Relaxed structures from a DFT study of Ar on W's site at the 1/2⟨111⟩ screw dislocation in W (Im-3m)

They can include metastable forms and reference structures, such as a clean host or a free molecule. Learned potentials proposed many of the starting structures, and made any amorphous part.

The defect in the dipole's cell (ArW692), relaxed in PBEsol with the first 510 atoms held:
693
Lattice="27.0911 -24.573 1.3645 27.0911 24.573 -1.3645 0 0 8.1959" pbc="T T T"
W 27.739 21.22 -1.048
W 14.846 12.286 -0.56
W 38.057 12.286 -0.622
W 18.725 10.058 -0.394
W 18.725 14.513 -0.394
W 34.188 14.516 -0.444
W 18.73 5.598 -0.292
W 22.596 7.825 -0.271
W 30.321 7.82 -0.297
W 26.46 10.053 -0.285
W 22.595 12.285 -0.315
W 30.324 12.285 -0.341
W 26.46 14.517 -0.285
W 22.596 16.746 -0.27
W 30.321 16.75 -0.297
W 26.457 5.587 -0.202
W 26.457 18.983 -0.201
W 30.312 21.222 -0.164
W 18.73 1.13 -0.056
W 9.648 3.382 -0.082
W 22.593 3.359 -0.137
W 26.447 1.117 -0.048
W 26.448 23.455 -0.047
W 9.663 7.834 0.073
W 18.719 -3.354 0.215
W 14.889 -1.138 0.218
W 13.558 5.616 0.33
W 13.552 10.061 0.293
W 4.501 -1.111 0.377
W 50.966 -1.122 0.412
W 36.767 14.515 0.355
W 14.84 -5.6 0.491
W 8.349 1.134 0.536
W 17.436 7.83 0.506
W 17.432 12.285 0.46
W 32.9 12.285 0.502
W 32.897 16.749 0.546
W 38.052 -10.062 0.614
W 4.494 3.365 0.618
W 21.306 10.056 0.584
W 29.036 10.053 0.603
W 25.172 12.285 0.616
W 21.306 14.514 0.584
W 29.035 14.518 0.603
W 13.577 1.143 0.677
W 17.444 3.369 0.681
W 21.307 5.595 0.679
W 29.031 5.586 0.688
W 25.172 7.822 0.658
W 25.172 16.748 0.659
W 21.307 18.976 0.68
W 29.031 18.985 0.689
W 10.966 -7.831 0.756
W 10.956 -3.378 0.835
W 25.167 3.355 0.781
W 25.166 21.217 0.783
W 21.302 1.125 0.865
W 8.365 5.604 0.854
W 7.092 -5.594 1.009
W 29.011 -3.359 1.044
W 17.446 -1.116 1.026
W 25.157 -1.118 0.955
W 25.147 -18.984 1.107
W 25.147 -5.588 1.108
W 21.292 -3.351 1.072
W 12.257 3.415 1.137
W 12.257 7.837 1.137
W 32.874 -18.973 1.198
W 21.283 -16.751 1.203
W 29.008 -16.746 1.177
W 25.144 -14.517 1.191
W 21.28 -12.286 1.248
W 29.009 -12.286 1.222
W 25.144 -10.054 1.192
W 21.283 -7.821 1.204
W 29.009 -7.825 1.177
W 49.684 -3.36 1.23
W 7.067 -1.116 1.246
W 32.879 -14.514 1.3
W 32.879 -10.059 1.301
W 17.422 -5.593 1.263
W 16.141 10.059 1.327
W 35.477 12.286 1.317
W 16.141 14.512 1.328
W 17.416 -10.056 1.35
W 13.556 -3.378 1.437
W 3.211 1.126 1.408
W 16.149 5.603 1.419
W 35.476 16.746 1.351
W 13.547 -12.287 1.528
W 36.758 -12.287 1.467
W 13.547 -7.831 1.515
W 20.017 7.828 1.501
W 23.884 10.054 1.53
W 31.611 10.053 1.461
W 20.015 12.285 1.454
W 27.748 12.285 1.518
W 23.884 14.516 1.531
W 31.611 14.518 1.461
W 20.017 16.743 1.502
W 10.935 1.141 1.594
W 7.069 3.37 1.591
W 23.882 5.591 1.617
W 27.747 7.82 1.56
W 27.747 16.75 1.561
W 23.882 18.98 1.618
W 31.605 18.983 1.552
W 40.643 -10.062 1.658
W 16.163 1.133 1.737
W 20.019 3.365 1.655
W 27.739 3.351 1.683
W 27.739 21.22 1.684
W 9.673 -5.6 1.781
W 23.876 1.121 1.778
W 27.728 -23.452 1.859
W 20.012 -1.111 1.896
W 27.729 -1.121 1.861
W 10.956 5.617 1.943
W 23.865 -21.221 1.955
W 27.721 -18.98 2.021
W 27.722 -5.591 2.021
W 23.865 -3.352 1.955
W 23.857 -16.751 2.078
W 31.587 -16.744 2.137
W 27.72 -14.516 2.108
W 23.856 -12.286 2.12
W 27.72 -10.055 2.108
W 23.857 -7.821 2.079
W 31.587 -7.828 2.138
W 19.999 -5.588 2.088
W 5.793 -3.355 2.058
W 16.145 -3.365 2.138
W 9.624 -1.138 2.056
W 38.057 12.286 2.11
W 19.993 -14.518 2.177
W 31.589 -12.286 2.185
W 19.993 -10.054 2.177
W 1.929 -1.114 2.218
W 14.85 7.834 2.201
W 14.846 12.286 2.172
W 35.463 -14.513 2.311
W 16.127 -12.286 2.321
W 35.463 -10.06 2.311
W 16.128 -7.826 2.288
W 5.783 1.13 2.329
W 52.247 1.117 2.321
W 18.725 10.058 2.338
W 18.725 14.513 2.338
W 34.188 14.516 2.288
W 14.865 3.382 2.354
W 18.73 5.598 2.44
W 30.321 7.82 2.435
W 26.46 10.053 2.447
W 22.595 12.285 2.417
W 30.324 12.285 2.391
W 26.46 14.517 2.447
W 30.321 16.75 2.435
W 39.348 -12.287 2.501
W 12.256 -10.059 2.502
W 12.257 -5.603 2.502
W 12.258 -1.144 2.499
W 26.457 5.587 2.53
W 22.596 7.825 2.461
W 22.596 16.746 2.462
W 26.457 18.983 2.531
W 9.648 3.382 2.65
W 22.593 3.359 2.595
W 30.312 21.222 2.568
W 18.73 1.13 2.676
W 26.447 1.117 2.684
W 26.448 23.455 2.685
W 22.584 -1.114 2.787
W 9.663 7.834 2.805
W 26.437 -21.217 2.856
W 8.368 -3.366 2.867
W 18.719 -3.354 2.947
W 26.438 -3.355 2.857
W 22.573 -18.986 2.95
W 30.297 -18.976 2.959
W 26.432 -16.749 2.979
W 22.568 -14.518 3.035
W 26.432 -12.285 3.023
W 22.568 -10.053 3.035
W 26.432 -7.823 2.98
W 22.573 -5.587 2.95
W 30.297 -5.596 2.959
W 14.889 -1.138 2.95
W 13.552 10.061 3.025
W 34.168 -16.743 3.132
W 30.298 -14.515 3.054
W 18.704 -12.286 3.137
W 30.298 -10.057 3.055
W 18.707 -7.823 3.093
W 4.501 -1.111 3.109
W 50.966 -1.122 3.144
W 13.558 5.616 3.062
W 36.767 14.515 3.087
W 34.172 -12.286 3.178
W 14.84 -5.6 3.223
W 17.436 7.83 3.238
W 17.432 12.285 3.192
W 32.9 12.285 3.234
W 38.052 -14.512 3.345
W 14.837 -10.058 3.283
W 38.052 -10.062 3.346
W 8.349 1.134 3.268
W 21.306 10.056 3.316
W 29.036 10.053 3.335
W 25.172 12.285 3.348
W 21.306 14.514 3.316
W 29.035 14.518 3.335
W 32.897 16.749 3.278
W 13.577 1.143 3.409
W 4.494 3.365 3.35
W 17.444 3.369 3.413
W 21.307 5.595 3.411
W 29.031 5.586 3.42
W 25.172 7.822 3.39
W 25.172 16.748 3.391
W 21.307 18.976 3.412
W 29.031 18.985 3.421
W 10.966 -7.831 3.488
W 25.167 3.355 3.513
W 25.166 21.217 3.515
W 10.956 -3.378 3.567
W 21.302 1.125 3.597
W 8.365 5.604 3.586
W 7.092 -5.594 3.741
W 25.157 -1.118 3.687
W 29.011 -21.213 3.774
W 25.147 -18.984 3.839
W 25.147 -5.588 3.84
W 21.292 -3.351 3.804
W 29.011 -3.359 3.776
W 17.446 -1.116 3.758
W 32.874 -18.973 3.93
W 21.283 -16.751 3.935
W 29.008 -16.746 3.909
W 25.144 -14.517 3.923
W 25.144 -10.054 3.924
W 21.283 -7.821 3.936
W 29.009 -7.825 3.909
W 12.257 3.415 3.869
W 12.257 7.837 3.869
W 32.879 -14.514 4.032
W 21.28 -12.286 3.98
W 29.009 -12.286 3.954
W 32.879 -10.059 4.033
W 17.422 -5.593 3.995
W 49.684 -3.36 3.962
W 7.067 -1.116 3.978
W 35.477 12.286 4.049
W 17.416 -10.056 4.082
W 3.211 1.126 4.14
W 16.141 10.059 4.059
W 16.141 14.512 4.06
W 35.476 16.746 4.083
W 36.758 -12.287 4.199
W 13.547 -7.831 4.247
W 13.556 -3.378 4.169
W 16.149 5.603 4.151
W 20.017 7.828 4.233
W 31.611 10.053 4.193
W 20.015 12.285 4.186
W 31.611 14.518 4.193
W 20.017 16.743 4.234
W 13.547 -12.287 4.26
W 10.935 1.141 4.326
W 7.069 3.37 4.323
W 23.882 5.591 4.349
W 27.747 7.82 4.292
W 23.884 10.054 4.262
W 27.748 12.285 4.25
W 23.884 14.516 4.263
W 27.747 16.75 4.293
W 31.605 18.983 4.283
W 40.643 -10.062 4.39
W 20.019 3.365 4.387
W 27.739 3.351 4.415
W 23.882 18.98 4.35
W 27.739 21.22 4.416
W 9.673 -5.6 4.513
W 16.163 1.133 4.469
W 23.876 1.121 4.51
W 27.728 -23.452 4.591
W 20.012 -1.111 4.628
W 27.729 -1.121 4.593
W 23.865 -21.221 4.687
W 23.865 -3.352 4.687
W 10.956 5.617 4.675
W 27.721 -18.98 4.753
W 23.857 -16.751 4.81
W 27.72 -14.516 4.84
W 27.72 -10.055 4.84
W 23.857 -7.821 4.811
W 19.999 -5.588 4.82
W 27.722 -5.591 4.753
W 5.793 -3.355 4.79
W 9.624 -1.138 4.788
W 38.057 12.286 4.842
W 31.587 -16.744 4.869
W 19.993 -14.518 4.909
W 23.856 -12.286 4.852
W 31.589 -12.286 4.917
W 19.993 -10.054 4.909
W 31.587 -7.828 4.87
W 16.145 -3.365 4.87
W 14.85 7.834 4.933
W 14.846 12.286 4.904
W 35.463 -14.513 5.043
W 35.463 -10.06 5.043
W 16.128 -7.827 5.02
W 1.929 -1.114 4.95
W 34.188 14.516 5.02
W 16.127 -12.286 5.053
W 5.783 1.13 5.061
W 52.247 1.117 5.053
W 14.865 3.382 5.086
W 18.725 10.058 5.07
W 22.595 12.285 5.149
W 30.324 12.285 5.123
W 18.725 14.513 5.07
W 39.348 -12.287 5.233
W 12.256 -10.059 5.234
W 12.257 -5.603 5.234
W 12.258 -1.144 5.231
W 18.73 5.598 5.172
W 22.596 7.825 5.193
W 30.321 7.82 5.167
W 26.46 10.053 5.179
W 26.46 14.517 5.179
W 22.596 16.746 5.194
W 30.321 16.75 5.167
W 22.593 3.359 5.327
W 26.457 5.587 5.262
W 26.457 18.983 5.263
W 30.312 21.222 5.3
W 18.73 1.13 5.408
W 26.447 1.117 5.416
W 9.648 3.382 5.382
W 26.448 23.455 5.417
W 22.584 -1.114 5.519
W 9.663 7.834 5.537
W 26.437 -21.217 5.588
W 8.368 -3.366 5.599
W 26.438 -3.355 5.589
W 22.573 -18.986 5.682
W 30.297 -18.976 5.691
W 26.432 -16.749 5.711
W 26.432 -7.823 5.712
W 22.573 -5.587 5.682
W 30.297 -5.596 5.691
W 18.719 -3.354 5.679
W 14.889 -1.138 5.682
W 22.568 -14.518 5.767
W 30.298 -14.515 5.786
W 26.432 -12.285 5.755
W 22.568 -10.053 5.767
W 30.298 -10.057 5.786
W 18.707 -7.823 5.825
W 4.501 -1.111 5.841
W 13.558 5.616 5.794
W 13.552 10.061 5.757
W 36.767 14.515 5.819
W 34.168 -16.743 5.864
W 18.704 -12.286 5.869
W 34.172 -12.286 5.91
W 50.966 -1.122 5.876
W 17.432 12.285 5.924
W 14.837 -10.058 6.015
W 14.84 -5.6 5.955
W 8.349 1.134 6
W 17.436 7.83 5.97
W 21.306 10.056 6.048
W 32.9 12.285 5.966
W 21.306 14.514 6.048
W 32.897 16.749 6.01
W 38.052 -14.512 6.077
W 38.052 -10.062 6.078
W 13.577 1.143 6.141
W 4.494 3.365 6.082
W 17.444 3.369 6.145
W 21.307 5.595 6.143
W 25.172 7.822 6.122
W 29.036 10.053 6.067
W 25.172 12.285 6.08
W 29.035 14.518 6.067
W 25.172 16.748 6.123
W 21.307 18.976 6.144
W 10.966 -7.831 6.22
W 25.167 3.355 6.245
W 29.031 5.586 6.152
W 29.031 18.985 6.153
W 25.166 21.217 6.247
W 10.956 -3.378 6.299
W 21.302 1.125 6.329
W 8.365 5.604 6.318
W 25.157 -1.118 6.419
W 29.011 -21.213 6.506
W 7.092 -5.594 6.473
W 21.292 -3.351 6.536
W 29.011 -3.359 6.508
W 17.446 -1.116 6.49
W 25.147 -18.984 6.571
W 29.008 -16.746 6.641
W 29.009 -7.825 6.641
W 25.147 -5.588 6.572
W 12.257 3.415 6.601
W 12.257 7.837 6.601
W 32.874 -18.973 6.662
W 21.283 -16.751 6.667
W 25.144 -14.517 6.655
W 21.28 -12.286 6.712
W 29.009 -12.286 6.686
W 25.144 -10.054 6.655
W 21.283 -7.821 6.668
W 17.422 -5.593 6.727
W 49.684 -3.36 6.693
W 7.067 -1.116 6.71
W 32.879 -14.514 6.764
W 17.416 -10.056 6.814
W 32.879 -10.059 6.765
W 16.141 10.059 6.791
W 35.477 12.286 6.781
W 16.141 14.512 6.792
W 35.476 16.746 6.815
W 36.758 -12.287 6.931
W 13.556 -3.378 6.901
W 3.211 1.126 6.872
W 16.149 5.603 6.883
W 31.611 10.053 6.925
W 20.015 12.285 6.918
W 31.611 14.518 6.926
W 13.547 -12.287 6.992
W 13.547 -7.831 6.979
W 20.017 7.828 6.965
W 27.747 7.82 7.024
W 23.884 10.054 6.994
W 27.748 12.285 6.982
W 23.884 14.516 6.995
W 20.017 16.743 6.966
W 27.747 16.75 7.025
W 31.605 18.983 7.016
W 40.643 -10.062 7.122
W 10.935 1.141 7.058
W 7.069 3.37 7.055
W 20.019 3.365 7.119
W 27.739 3.351 7.147
W 23.882 5.591 7.081
W 23.882 18.98 7.082
W 9.673 -5.6 7.245
W 16.163 1.133 7.201
W 23.876 1.121 7.242
W 27.728 -23.452 7.323
W 27.729 -1.121 7.325
W 23.865 -21.221 7.419
W 23.865 -3.352 7.419
W 20.012 -1.111 7.36
W 10.956 5.617 7.407
W 27.721 -18.98 7.485
W 23.857 -16.751 7.542
W 23.857 -7.821 7.543
W 27.722 -5.591 7.485
W 5.793 -3.355 7.522
W 9.624 -1.138 7.52
W 31.587 -16.744 7.601
W 19.993 -14.518 7.641
W 27.72 -14.516 7.572
W 23.856 -12.286 7.584
W 31.589 -12.286 7.649
W 19.993 -10.054 7.641
W 27.72 -10.055 7.572
W 31.587 -7.828 7.602
W 19.999 -5.588 7.552
W 16.145 -3.365 7.602
W 1.929 -1.114 7.682
W 14.85 7.834 7.665
W 35.463 -14.513 7.775
W 16.127 -12.286 7.785
W 35.463 -10.06 7.775
W 16.128 -7.827 7.752
W 5.783 1.13 7.793
W 52.247 1.117 7.785
W 14.865 3.382 7.819
W 39.348 -12.287 7.966
W 12.256 -10.059 7.966
W 12.257 -5.603 7.966
W 12.258 -1.144 7.963
W 26.437 -21.217 8.32
W 8.368 -3.366 8.331
W 26.438 -3.355 8.321
W 22.584 -1.114 8.251
W 22.573 -18.986 8.414
W 30.297 -18.976 8.423
W 26.432 -16.749 8.443
W 26.432 -7.823 8.444
W 22.573 -5.587 8.414
W 30.297 -5.596 8.423
W 22.568 -14.518 8.499
W 30.298 -14.515 8.518
W 26.432 -12.285 8.487
W 22.568 -10.053 8.499
W 30.298 -10.057 8.519
W 34.168 -16.743 8.596
W 18.704 -12.286 8.601
W 34.172 -12.286 8.642
W 18.707 -7.823 8.557
W 14.837 -10.058 8.748
W 38.052 -14.512 8.809
W 29.011 -21.213 9.238
W 34.188 10.055 -0.441
W 30.31 3.35 -0.154
W 44.515 5.594 -0.116
W 40.666 3.375 0.046
W 40.637 7.831 0.15
W 34.159 -3.372 0.256
W 47.112 -3.366 0.276
W 43.258 -1.141 0.3
W 38.027 -1.186 0.35
W 36.763 5.604 0.423
W 36.767 10.059 0.358
W 47.105 1.109 0.512
W 38.046 -5.616 0.586
W 32.897 7.823 0.552
W 32.882 3.351 0.715
W 43.25 3.372 0.733
W 47.091 5.589 0.715
W 41.941 -7.836 0.83
W 36.66 1.15 0.796
W 29.018 1.113 0.861
W 43.219 7.827 0.915
W 41.955 -3.38 0.961
W 32.874 -1.134 0.996
W 45.822 -5.602 1.063
Ar 39.346 0.867 1.137
W 39.348 5.606 1.138
W 39.348 10.059 1.137
W 32.873 -5.6 1.21
W 17.417 -14.516 1.349
W 36.739 -3.38 1.313
W 45.821 -1.134 1.278
W 36.755 -7.836 1.443
W 49.677 1.113 1.413
W 35.477 7.826 1.36
W 42.038 1.151 1.478
W 35.446 3.371 1.54
W 45.813 3.352 1.559
W 31.605 5.588 1.56
W 40.65 -5.616 1.687
W 31.59 1.109 1.762
W 44.527 -7.832 1.866
W 40.668 -1.183 1.923
W 41.933 5.605 1.852
W 41.929 10.059 1.917
W 31.584 -3.366 1.998
W 44.537 -3.373 2.018
W 35.438 -1.141 1.974
W 38.059 7.831 2.125
W 35.455 -5.607 2.239
W 48.395 -1.129 2.218
W 38.031 3.375 2.229
W 44.523 1.111 2.342
W 34.188 10.056 2.29
W 48.385 3.35 2.428
W 34.181 5.593 2.391
W 39.348 -7.839 2.502
W 39.354 -3.415 2.507
W 30.311 3.35 2.577
W 44.515 5.595 2.615
W 34.134 1.108 2.668
W 43.24 -5.606 2.767
W 30.301 -1.127 2.788
W 40.644 3.39 2.789
W 40.639 7.835 2.881
W 34.16 -3.373 2.988
W 47.11 -3.367 3.008
W 43.245 -1.142 3.036
W 18.708 -16.749 3.088
W 34.168 -7.832 3.139
W 37.998 -1.229 3.14
W 36.767 10.059 3.089
W 47.108 1.109 3.241
W 36.768 5.596 3.152
W 38.045 -5.617 3.314
W 32.897 7.823 3.283
W 32.878 3.353 3.45
W 47.091 5.588 3.447
W 36.667 1.121 3.514
W 43.242 3.372 3.478
W 41.941 -7.837 3.561
W 29.019 1.113 3.593
W 43.22 7.828 3.649
W 41.956 -3.383 3.688
W 32.868 -1.134 3.73
W 45.822 -5.602 3.795
W 32.873 -5.599 3.943
W 39.348 5.615 3.872
W 39.348 10.059 3.87
W 45.825 -1.131 4.005
W 39.263 1.174 3.976
W 17.416 -14.517 4.08
W 36.739 -3.388 4.052
W 49.675 1.113 4.145
W 35.476 7.829 4.091
W 36.755 -7.837 4.176
W 41.951 1.13 4.222
W 45.813 3.349 4.288
W 35.444 3.364 4.272
W 31.604 5.588 4.293
W 40.65 -5.617 4.422
W 31.587 1.108 4.5
W 44.527 -7.832 4.598
W 40.646 -1.169 4.619
W 41.932 5.603 4.578
W 41.928 10.06 4.649
W 31.585 -3.366 4.731
W 44.535 -3.372 4.749
W 35.425 -1.143 4.714
W 38.032 3.403 4.944
W 38.055 7.833 4.856
W 35.456 -5.608 4.971
W 48.395 -1.129 4.951
W 34.188 10.056 5.023
W 44.539 1.109 5.071
W 34.18 5.597 5.123
W 39.348 -7.838 5.234
W 39.347 -3.421 5.234
W 48.384 3.351 5.16
W 30.311 3.351 5.31
W 44.515 5.598 5.348
W 34.156 1.109 5.4
W 43.239 -5.609 5.499
W 30.301 -1.128 5.52
W 40.664 3.402 5.526
W 40.641 7.833 5.615
W 34.161 -3.372 5.721
W 47.11 -3.366 5.739
W 18.708 -16.749 5.819
W 38.049 -1.169 5.849
W 43.27 -1.144 5.756
W 36.767 10.059 5.822
W 34.169 -7.832 5.871
W 36.764 5.602 5.893
W 38.045 -5.617 6.048
W 47.108 1.109 5.97
W 32.896 7.823 6.016
W 36.744 1.13 6.247
W 32.883 3.349 6.183
W 43.251 3.364 6.197
W 47.091 5.589 6.178
W 41.94 -7.838 6.293
W 29.02 1.112 6.325
W 41.957 -3.388 6.417
W 43.22 7.83 6.38
W 45.823 -5.601 6.526
W 32.87 -1.131 6.465
W 39.432 1.175 6.497
W 39.347 5.615 6.599
W 39.348 10.059 6.601
W 32.874 -5.601 6.675
W 45.827 -1.135 6.74
W 17.416 -14.516 6.813
W 36.739 -3.383 6.781
W 35.476 7.828 6.822
W 36.755 -7.836 6.908
W 49.675 1.113 6.877
W 42.028 1.121 6.956
W 35.453 3.372 6.992
W 45.818 3.354 7.021
W 31.605 5.586 7.024
W 40.65 -5.618 7.155
W 31.587 1.11 7.229
W 44.527 -7.832 7.33
W 40.698 -1.229 7.329
W 41.928 5.596 7.319
W 35.451 -1.142 7.434
W 41.929 10.06 7.382
W 31.585 -3.366 7.462
W 44.535 -3.374 7.483
W 38.056 7.835 7.59
W 35.455 -5.606 7.703
W 48.394 -1.128 7.683
W 38.052 3.39 7.681
W 44.561 1.108 7.803
W 48.385 3.35 7.893
W 34.18 5.594 7.856
W 39.347 -7.839 7.966
W 39.341 -3.416 7.962
W 34.173 1.11 8.129
W 43.24 -5.608 8.23
W 30.3 -1.128 8.252
W 18.708 -16.749 8.552
W 34.168 -7.832 8.603
